formula, system, method, remark, result
"amorphous Si2N2O with 1.7 NH2, 3.4 OH and 3.4 NH per nm²", "reaction NH2* + H2O → OH* + NH3 (surface group's replacement), 1.18 nm² cell", r2SCAN+rVV10, one patch of a glass that a learned potential made, zero-point energy correction to the activation barrier from the adsorbed state -0.10 eV; ΔZPE‡ relative to the separated reactants 0.04 eV; zero-point vibrational energy (ZPVE) correction to the adsorption energy prior to reaction 0.13 eV
ZnSe (F-43m) at a substitutional As doping level of 6.9×10²⁰ cm⁻³ (Se-site dopant fraction x = 3.12%), "neutral dopants in a periodic supercell, undoped r2SCAN lattice parameters, without SOC", LAK on r2SCAN geometries, "the same calculation in HSE06 missed its lab check; the mass is rough, as the band is strongly mixed", free-hole optical mass m_opt 0.755 mₑ; unscreened plasma frequency 1.12 eV